Computed values

rVV10 predicts that TiSn$_2$Te$_6$ (space group No. 162) (remark: doubtful: it relaxed to a cell whose proportions differ from the given one's by over 8%) has a C$_{33}$ of 46.51 GPa, a C$_{44}$ of 3.48 GPa and a VRH Poisson's ratio of 0.410. DFT-PBEsol gives BaAg$_2$S$_2$ (space group No. 141) a C$_{33}$ of 109.6 GPa, a C$_{44}$ of 7.54 GPa, a VRH Poisson's ratio of 0.345, a v$_L$ (polycrystal) of 3.259 km/s, a transverse elastic wave velocity in the polycrystal of 1.586 km/s and an elastic-constant Debye temperature T$_D$ of 180.1 K. DFT-PBEsol gives kesterite Ag$_2$ZnSiSe$_4$ a C$_{33}$ of 71.15 GPa, a C$_{44}$ of 20.56 GPa, a VRH Poisson's ratio of 0.371, a v$_L$ (polycrystal) of 3.921 km/s, a transverse elastic wave velocity in the polycrystal of 1.777 km/s and an elastic-constant Debye temperature T$_D$ of 208.3 K. DFT-PBEsol gives InAlPAs (space group P3m1) a C$_{33}$ of 140.8 GPa, a C$_{44}$ of 27.67 GPa, a VRH Poisson's ratio of 0.288, a Vickers hardness H$_V$ from an empirical formula of 5.170 GPa, a v$_L$ (polycrystal) of 5.191 km/s and a transverse elastic wave velocity in the polycrystal of 2.833 km/s. DFT-PBEsol gives TiNbGaC (space group No. 164) a C$_{33}$ of 291.6 GPa, a C$_{44}$ of 125.2 GPa, a VRH Poisson's ratio of 0.215, a v$_L$ (polycrystal) of 6.976 km/s, a transverse elastic wave velocity in the polycrystal of 4.202 km/s and an elastic-constant Debye temperature T$_D$ of 577.0 K. rVV10 predicts that TiMoS$_2$Te$_2$ (space group No. 156) has a C$_{33}$ of 47.22 GPa, a C$_{44}$ of 7.91 GPa and a VRH Poisson's ratio of 0.301. DFT-HSE06 gives SrLaPd$_2$Sb$_2$ (space group No. 164) a C$_{33}$ of 85.90 GPa, a C$_{44}$ of 29.00 GPa, a VRH Poisson's ratio of 0.319, a v$_L$ (polycrystal) of 3.864 km/s, a transverse elastic wave velocity in the polycrystal of 1.993 km/s and an elastic-constant Debye temperature T$_D$ of 223.2 K. DFT-PBEsol predicts that LaIr$_2$B$_2$N (space group No. 139) has a C$_{33}$ of 358.6 GPa, a C$_{44}$ of 90.42 GPa, a VRH Poisson's ratio of 0.322, a v$_L$ (polycrystal) of 5.540 km/s, a transverse elastic wave velocity in the polycrystal of 2.837 km/s and an elastic-constant Debye temperature T$_D$ of 406.9 K.